First-principles data

With HSE06-D3//r2SCAN+rVV10, we obtain for NO on 1L h-BN, free-standing (molecularly adsorbed at 0.74 per nm²) (remark: not checked against measurements) an adsorbate binding energy E$_b$ (more negative = stronger binding) of -0.11 eV.